DFT results

Within DD-PBE0 + transition-state theory with r²SCAN prefactors, a single H atom trapped in an O vacancy in low-density amorphous InGaZnO4 (5.24 g cm⁻³) (average over sites) (remark: a learned potential made the glass; not checked against measurements) is found to have a log10(rate/s⁻¹) at T = 100 °C, metal-bound H hopping to another metal by the lowest-barrier path, charge +1 of -4.5, a log10(rate/s⁻¹) at T = 250 °C, metal-bound H hopping to another metal by the lowest-barrier path, charge +1 of 0.6 and a log10(rate/s⁻¹) at T = 400 °C, metal-bound H hopping to another metal by the lowest-barrier path, charge +1 of 3.4.